{"formula": "Ba4ZnBi5", "sg": "C2/m", "xc": "optB88-vdW", "remark": "doubtful: the cell and its end members may not have kept one structure", "Ba2Zn3–Ba2Bi3 mixing energy (Immm endmembers as reference) [meV atom⁻¹]": -21.54}